DFT results

Formula  Case  Method  Remark  Result
bare InAs(110)  surface In atom (bonded to 3 As, and to Cl of the adsorbate; 0.3 Å below the adsorbate-free surface's top heavy atom) beside the adsorbed product of the step MoO2Cl2 → MoO2Cl* + Cl*, coverage 0.64 per nm²  r2SCAN ΔSCF on r2SCAN+rVV10 geometries  its lab check passed, but had no case like this; the product may have lower forms  core-level In 3d5/2 binding-energy shift (relative to the substrate's own line) 0.19 eV; initial-state part of the In 3d5/2 shift (relative to the substrate's own line) -0.08 eV; final-state (screening) part of the In 3d5/2 shift (relative to the substrate's own line) 0.27 eV
hydroxylated wurtzite ZnO(0001) (5.6 bridging OH/nm²)  In atom (in C2H6InO; bonded to O and C, and to 2 O of the surface) of the adsorbed product of the step O-InEt2* + H2O → O-InEt(OH)* + C2H6 (earlier: InEt3 binds at O-H and loses Et as C2H6), θ = 0.92 nm⁻²  PBEsol ΔSCF on r2SCAN+rVV10 geometries  not checked against measurements; the slab has an unscreened polarization field; the product may have lower forms  core-level In 3d5/2 binding-energy shift (relative to In bonded to 3 C in gaseous InEt3) -2.41 eV
Ru(0001), with a full layer of H in fcc hollows  In atom (in a molecule with no bond to the surface; bonded to 3 C) of intact adsorbed InMe3, coverage 0.99 per nm²  r2SCAN ΔSCF on r2SCAN+rVV10 geometries  not checked against measurements; a charge-transfer final state, so the main line may lie higher  core-level In 3d5/2 binding-energy shift (relative to In bonded to 3 C in gaseous InMe3, after adding the adsorbate-free surface's work function) -2.01 eV; final-state (screening) part of the In 3d5/2 shift (relative to In bonded to 3 C in gaseous InMe3, after adding the adsorbate-free surface's work function) -1.99 eV
hydroxylated bixbyite In₂O₃(111) surface with 3.4 bridging OH groups per nm²  surface In atom (bonded to 5 O, and to N of the adsorbate; 1.6 Å below the adsorbate-free surface's top heavy atom) beside reacted Hf(NMe2)4 (turned into C8H25HfN4 (with H from the slab, on In and O)), θ = 0.56 nm⁻²  PBEsol ΔSCF on r2SCAN+rVV10 geometries  its lab check passed, but had no case like this; other products may be lower  core-level In 3d5/2 binding-energy shift (relative to the substrate's own line) 0.15 eV